First-principles data

optB88-vdW//rev-vdW-DF2 predicts that Rh(CH₂CHCH₂)₃* → Rh(CH₂CHCH₂)₂(CH₂CHCH)* + H* on Rh(111) with 12.7 × 10¹⁴ H atoms/cm² present beforehand (slab cell with a surface area of 1.57 nm²) (remark: the same calculation in rev-vdW-DF2 missed its lab check on clean surfaces' barriers) has an activation energy (E_a) relative to the adsorbed reactant state of 0.58 eV and a change in apparent activation energy relative to the clean surface, both measured from the gas phase of 0.03 eV.